Calculated properties

Sc₂AgGa₃ (space group Pmm2, orthorhombic), at a pressure of 4 GPa by r²SCAN (remark: without LO-TO splitting) -> highest-frequency Γ mode without LO–TO splitting 263 1/cm
Cr₂WNi₉ (space group P-3m1, trigonal) by AM05 -> magnetic moment 0.52 Bohr magnetons per atom
delta-Pd2Al3 (space group P-3m1), +2% biaxial strain in the (11-20) plane by GGA-PBEsol -> volume per atom 16.1 Å3/atom
ordered PbGe₀.₅Sn₀.₅ (space group P3m1, trigonal), (0001) in-plane biaxial strain of -0.8% by GGA-PBEsol -> electronic density of states near the Fermi level (within about 0.2 eV) 0.191 states/eV per atom, strain energy E_s 1.014 meV per atom, average in-plane normal stress (+ tensile, − compressive) -0.620 GPa
MgCdSSe (space group P63mc) by GGA-PBEsol -> lowest zone-centre optic mode frequency (negative when imaginary) 28.72 1/cm, average high-frequency dielectric constant 5.617, mean long-wavelength refractive index 2.370
Mo3Ag (space group P2/m) by EAM (force field) (remark: without LO-TO splitting) -> highest-frequency Γ mode without LO–TO splitting 256 1/cm
RbSe3Br (space group R3m) by LDA -> lowest zone-centre optic mode frequency (negative when imaginary) -47.63 1/cm
PdSbAs (space group Pmn21) by r²SCAN -> volume per atom 21.3 Å3/atom
CaTl₂SiSe₄ (space group I-42m, tetragonal) by r²SCAN -> volume per atom 28.3 Å3/atom
MgGa₄O₇ (space group C2/c, monoclinic), at a pressure of 6 GPa by r²SCAN -> cell parameter a 12.32 Å, cell parameter along the b axis 8.746 Å, c-axis lattice parameter 5.409 Å, theoretical density 4.896 g/cm3, mean nearest-neighbour (NN) spacing 1.826 Å, shortest Ga–neighbor distance in the first coordination shell 1.788 Å
C15 ZrCo2 (space group Fd-3m), -0.8% uniaxial strain along [001] by r²SCAN -> product of resistivity and electron mean free path along the c direction 8.467 10⁻¹⁶ Ω m², strain energy E_s 0.566 meV per atom, uniaxial stress σ (positive in tension) -1.722 GPa
Pd₂AuAl (space group P4/mmm, tetragonal) by LDA -> bulk modulus K 197 GPa
CdMgSTe (space group Pmm2, orthorhombic), (100) in-plane biaxial strain of -2.25% by r²SCAN -> lowest zone-centre optic mode frequency (negative when imaginary) 53.91 1/cm, average high-frequency dielectric constant 5.472, mean long-wavelength refractive index 2.339
ordered Cd₀.₇₅Hg₀.₂₅Se (space group R3m, rhombohedral) by r²SCAN -> volume per atom 29.0 Å3/atom
H₅NCl₂ (space group Imm2, orthorhombic) by r2SCAN+D3(BJ) (remark: doubtful) -> hole eff. mass (directional harmonic avg.) 1.726 m₀
Hf₂TaVC₄ (space group Cmmm, orthorhombic) by GGA-PBEsol (remark: without LO-TO splitting) -> highest-frequency Γ mode without LO–TO splitting 769 1/cm
L10 IrMn, +5.4% [110]/[001] shear strain by HSE -> calculated energy gap 0.00 eV
PbSe₂ (space group I4/mcm, tetragonal), +1.5% (001) biaxial strain, out-of-plane dimension fixed by r²SCAN (remark: without LO-TO splitting) -> highest-frequency Γ mode without LO–TO splitting 265 1/cm
Ga₄Al₂P₅Sb (space group P3m1, trigonal) by PET-OMat-S (machine-learned potential) -> elastic tensor component C44 35.22 GPa, ν_H 0.255, theoretical Vickers hardness (H_v, empirical model) 6.056 GPa, longitudinal sound speed in the polycrystalline material 5.674 km s⁻¹, polycrystalline transverse sound velocity 3.253 km s⁻¹, Θ_D (elastic) 382.5 K
LuTaC₂ (space group R-3m, rhombohedral) by GGA-PBEsol -> Θ_D (elastic) 530.6 K
Mg₄ZnSn (space group P4/mmm, tetragonal) by LDA -> volume per atom 23.4 Å3/atom
InVO₄-V, (001) in-plane biaxial strain of +1.5% by AM05 -> calculated energy gap 1.65 eV
SrMn₂P₂ (space group Fmmm, orthorhombic) by r²SCAN -> electronic density of states near the Fermi level (within about 0.4 eV) 0.534 states/eV per atom, spin polarisation of the electronic states near the Fermi level -21.41 %, maximum atom-resolved spin moment 2.176 μB
Sb₂BiPTe₂Se₄ (space group Cm, monoclinic) by SCAN+rVV10 -> ΔE_f -0.12 eV per atom